Ru(0001) (clean) vs. a-Ta₂O₅ (4.7 OH nm⁻²), initial uptake of tricarbonyl(trimethylenemethane)ruthenium with no inhibitor, precursor at 10 Pa by transition-state theory on r2SCAN+rVV10 (no better than guessing on published processes) (remark: this method missed its lab check on sticking probabilities; first steps on ideal surfaces, not a film's selectivity; one patch of a glass that a learned potential made; the limits are for a further step that takes 1 s or no time; the slab has a lower form; this approach missed its lab check on selectivity; uptake on Ru(0001) may be too high; uptake on Ta2O5 may be too low) -> lower bound on log10(r_uptake on Ru(0001) / r_uptake on Ta₂O₅) at 150 °C 7.5, lower bound on log10(r_uptake on Ru(0001) / r_uptake on Ta₂O₅) at 250 °C 7.0, lower bound on log10(r_uptake on Ru(0001) / r_uptake on Ta₂O₅) at 350 °C 6.6, upper limit of log10 of the uptake rate on Ru(0001) over that on Ta₂O₅ at 150 °C 8.7, upper limit of log10 of the uptake rate on Ru(0001) over that on Ta₂O₅ at 250 °C 10.5, upper limit of log10 of the uptake rate on Ru(0001) over that on Ta₂O₅ at 350 °C 11.0